DFT results

Calculations on a neutral O vacancy (site 3 of 3) in θ-Al2O3 (space group C2/m) (30-atom cell) with PBE+D3(BJ) yield a theoretical maximum gap around the Fermi energy of 3.539 eV and a theoretical energy gap between occupied and unoccupied states of 3.539 eV. Measurements on undoped Al2O3 (θ, C2/m) find a band gap of 7.4 eV.
Calculations on Mg substituting for Sr in BaSrTiSnO6 (space group F-43m) (1 in 4) with DFT-PBEsol yield a theoretical maximum gap around the Fermi energy of 2.897 eV and a theoretical energy gap between occupied and unoccupied states of 2.897 eV.